Computed values

| Formula | Case | Theory | Remark | Nearest Ru neighbor distance of the Ru solute [Å] | Smallest Ru-Mo spacing around the Ru solute [Å] | Bader charge of the Ru solute [e] | V_Vor(Ru solute) [Å^3] |
|---|---|---|---|---|---|---|---|
| Ru at the coincidence interface of Mo(110) with Ru(0001) | most stable site, one solute atom per 1.05 nm², matched at 15:16 surface cells, rotated by 24.7°, Ru strained by 3% and 0.9% | DFT (r2SCAN) | an idealized interface, with no sites tried inside the Ru | 2.50 | 2.60 | -0.68 | 15.6 |